r2SCAN predicts that Ni4DyB (No. 191) has a r2SCAN work of adhesion to Ru(0001) of 4.44 J m⁻².